Simulation summary

## Ni3Al4 (001) in C2/m, no. 12, 9.0 Å thin film
DFT-PBE results
specific surface energy: 1.54 J/m²

## CoNiSi4 (101) in P4/mmm, no. 123, 12.3 Å thin film
DFT (LDA) results
specific surface energy: 1.67 J/m²